- Ti5Si2Te2 (Cmce): DFT-r2SCAN electrons per atom (filled shells, Te 5p) 4.4, band centre from the Fermi level (filled shells, Te 5p) -4.53 eV
- sodium lutetium tungsten oxide (Na5LuW4O16) (I4_1/a): DFT-r2SCAN electrons per atom (filled shells, O 2p) 4.9, band centre from the valence band top (filled shells, O 2p) -1.95 eV
- yttrium zirconium phosphide (Y3ZrP4) (Cmmm): DFT-r2SCAN electrons per atom (filled shells, Y 4d) 2.0, electrons per atom (filled shells, Zr 4d) 2.8, electrons per atom (filled shells, P 3p) 3.9, band centre from the Fermi level (filled shells, P 3p) -3.12 eV
- Ba2MgPtAu (P4/nmm): DFT-r2SCAN electrons per atom (filled shells, Ba 5p) 6.0, band centre from the Fermi level (filled shells, Ba 5p) -13.91 eV, electrons per atom (filled shells, Pt 5d) 9.6, band centre from the Fermi level (filled shells, Pt 5d) -2.62 eV, electrons per atom (filled shells, Au 5d) 9.9, band centre from the Fermi level (filled shells, Au 5d) -4.82 eV
- C14H26MgO20S2 (P-1): r²SCAN+rVV10 electrons per atom (filled shells, H 1s) 0.4, band centre from the valence band top (filled shells, H 1s) -7.08 eV, electrons per atom (filled shells, C 2p) 2.7, band centre from the valence band top (filled shells, C 2p) -5.18 eV, electrons per atom (filled shells, O 2p) 4.9, band centre from the valence band top (filled shells, O 2p) -4.22 eV
- intermetallic BaLaSn2 (Cmcm): DFT-r2SCAN electrons per atom (filled shells, Ba 5p) 6.0, band centre from the Fermi level (filled shells, Ba 5p) -14.20 eV, electrons per atom (filled shells, La 5d) 2.2, band centre from the Fermi level (filled shells, La 5d) -1.87 eV, electrons per atom (filled shells, La 4f) 0.1, band centre from the Fermi level (filled shells, La 4f) -1.48 eV
- intermetallic La2ScAl (P4mm): DFT-r2SCAN electrons per atom (filled shells, La 5d) 2.4, band centre from the Fermi level (filled shells, La 5d) -1.09 eV, electrons per atom (filled shells, La 4f) 0.1, band centre from the Fermi level (filled shells, La 4f) -0.69 eV, electrons per atom (filled shells, Sc 3d) 1.8, band centre from the Fermi level (filled shells, Sc 3d) -1.11 eV
- Au4GaSn2Sb (P2/m): DFT-r2SCAN electrons per atom (filled shells, Sn 5s) 1.7, band centre from the Fermi level (filled shells, Sn 5s) -7.01 eV, electrons per atom (filled shells, Sn 5p) 2.5, band centre from the Fermi level (filled shells, Sn 5p) -3.52 eV, electrons per atom (filled shells, Sb 5s) 1.8, band centre from the Fermi level (filled shells, Sb 5s) -9.33 eV
- potassium sodium scandium fluoride (K2NaScF6) (I4/m): DFT-r2SCAN electrons per atom (filled shells, K 3p) 6.0, band centre from the valence band top (filled shells, K 3p) -9.38 eV, electrons per atom (filled shells, Sc 3d) 1.1, band centre from the valence band top (filled shells, Sc 3d) -1.57 eV, electrons per atom (filled shells, F 2p) 5.7, band centre from the valence band top (filled shells, F 2p) -0.88 eV
- cesium lanthanum copper sulfide (Cs2La4Cu4S9) (C2/m): r²SCAN+rVV10 electrons per atom (filled shells, Cs 5p) 6.0, band centre from the valence band top (filled shells, Cs 5p) -8.41 eV, electrons per atom (filled shells, La 5d) 1.9, electrons per atom (filled shells, La 4f) 0.2, band centre from the valence band top (filled shells, La 4f) -1.89 eV, electrons per atom (filled shells, Cu 3d) 9.7
- Ba6Sb2PSe (P2_1/c): r²SCAN+rVV10 electrons per atom (filled shells, P 3p) 5.0, band centre from the Fermi level (filled shells, P 3p) -1.98 eV, electrons per atom (filled shells, Se 4p) 5.5, band centre from the Fermi level (filled shells, Se 4p) -3.62 eV
- intermetallic Mg3NiRh2 (Cmmm): DFT-r2SCAN electrons per atom (filled shells, Ni 3d) 9.1, band centre from the Fermi level (filled shells, Ni 3d) -1.32 eV, electrons per atom (filled shells, Rh 4d) 8.9, band centre from the Fermi level (filled shells, Rh 4d) -1.87 eV